Simulation summary

HISS gives In2Ga2AsP3 (space group Pm) a volume per atom of 23.1 A^3/atom.
HSE06 predicts that Cs2KGaF6 (space group Fm-3m) has a volume per atom of 18.6 A^3/atom.
r2SCAN gives KLi2Sb (space group Amm2) a volume per atom of 29.6 A^3/atom.
r2SCAN predicts that GaAlP2 (space group R3m) has a volume per atom of 20.4 A^3/atom.